DFT results

monoclinic Ag2HgGeTe2S2 (C2, no. 5)
functional: PBE0
computed band gap: 1.66 eV

rhombohedral Ba3Ru2O8 (R-3m, no. 166)
functional: GGA-PBEsol
formation enthalpy: -1.87 eV/atom

tetragonal Ti3GeO8 (P-4m2, no. 115), neutral vacant O site (Va_O) (site 2 of 4), 48-atom simulation cell
functional: HSE06 hybrid DFT
remark: doubtful
net spin magnetisation per cell: 0.000 Bohr magnetons

RuCoCu2 (P4/mmm), Pd substituting for Ru, 1 in 9
functional: HSE06 hybrid DFT
density of states within about 0.4 eV of the Fermi energy: 0.444 states/eV per atom
spin polarisation of the electronic states near the Fermi level: -16.62 %
largest local magnetic moment (spin contribution): 2.270 Bohr magnetons

Ni2AuCu8, (001) film, about 11 Å thick (on the ordered crystal's own axes), with Li for the outermost Cu
functional: HSE03
vacuum work function: 3.15 eV

monoclinic MgCdSSe(010) (Pm, no. 6), 10.4 Å slab
functional: HSE06 hybrid DFT
electron affinity χ: 3.60 eV

Sr2MgAu, slab model of the (110) surface, ca. 8 Å thick, in the ordered crystal's own setting, outermost Au sites occupied by Pt
functional: r2SCAN meta-GGA
vacuum work function: 2.51 eV

monoclinic ZrO2 (P21/c), Cd substituting for Zr, 1 in 8
functional: optB86b-vdW
net spin magnetisation per cell: 2 Bohr magnetons
largest local magnetic moment (spin contribution): 0.362 Bohr magnetons

monoclinic Hf2ZrSnS8 (C2/m, no. 12)
functional: r2SCAN+D3(BJ)
electron band mass: 0.57 m0

ZrTa2 (P63/mmc), (10-10) surface, 14.4 Å film
functional: MVS
density of states within about 0.2 eV of the Fermi energy: 1.439 states/eV per atom

Sr2Ag4SnGe3 (P-4m2), neutral Ge-on-Ag antisite (site 3 of 3), 30-atom cell
functional: r2SCAN meta-GGA
density of states within about 0.4 eV of the Fermi energy: 0.373 states/eV per atom

cubic AuSb(110) (Fm-3m, no. 225), 4.0 Å slab
functional: HSE12s
remark: doubtful: it includes the strain energy of another functional's geometry
specific surface energy: 0.65 J/m²

tetragonal CdSnS2 (P4/mmm, no. 123), In substitutional on Sn (In_Sn), 1 of 8 replaced
functional: SCAN
remark: doubtful: it includes the strain energy of another functional's geometry
substitution energy E_sub: -0.33 eV

rhombohedral Ir2CuAl4 (R-3m, no. 166)
functional: r2SCAN+D3(BJ)+SOC
density of states within about 0.2 eV of the Fermi energy: 0.225 states/eV per atom

kesterite Cu2ZnGeS4 (I-4, no. 82), Ga substitutional on Zn (Ga_Zn), 1 of 4 replaced
functional: PET-OMAD-S (machine-learned potential)
substitution energy E_sub: 0.58 eV

trigonal Al3BN2P2 (P3m1, no. 156)
functional: GGA-PBEsol
c33: 316.9 GPa
c44: 53.96 GPa
Poisson's ratio (Voigt–Reuss–Hill average): 0.275
estimated Vickers hardness (empirical correlation): 11.09 GPa
aggregate compressional wave velocity V_P: 9.054 km s⁻¹
polycrystalline transverse sound velocity: 5.043 km s⁻¹

In2TeSe (P-3m1), neutral Xe interstitial, 32-atom cell
functional: evGW@r2SCAN
computed width of the largest electronic gap close to E_F: 0.713 eV
computed occupied-unoccupied gap: 0.713 eV

tetragonal Zr2N2O(100) (I4/mmm, no. 139), 10.0 Å slab
functional: r2SCAN meta-GGA
electron affinity χ: 2.39 eV

monoclinic KCr5S8 (C2/m, no. 12)
functional: GGA-PBEsol
remark: not the ground state
largest local magnetic moment (spin contribution): 2.760 Bohr magnetons

rhombohedral Mn5O8 (R-3m, no. 166), Cl substitutional on O (Cl_O) (3-fold site), 1 of 16 replaced
functional: MS-PBEl
remark: doubtful: it includes the strain energy of another functional's geometry
substitution energy E_sub: 2.26 eV

TaW2SnS8, sheet
functional: HSE06 hybrid DFT
vacuum work function: 6.18 eV

cubic Cs2ThI6 (Fm-3m, no. 225)
functional: PET-MAD-S 1.6 (machine-learned potential)
lowest zone-center optical phonon frequency (negative if imaginary): 29.09 1/cm

triclinic MgPb5S2Se4 (P-1, no. 2), Sn substitutional on Pb (Sn_Pb) (next to 6 Se), 1 of 20 replaced
functional: GGA-PBEsol
lattice parameter a: 4.195 Å
lattice parameter b: 8.419 Å
lattice parameter c: 9.445 Å
⟨d_NN⟩ (dopant site, 6-fold coordination): 3.018 Å
relative change in mean atomic volume: -0.200 %

monoclinic Sc5Si6 (P2/m, no. 10), Ti substitutional on Sc (Ti_Sc) (site 2 of 3), 1 of 20 replaced
functional: r2SCAN+D3(BJ)
density of states within about 0.4 eV of the Fermi energy: 0.407 states/eV per atom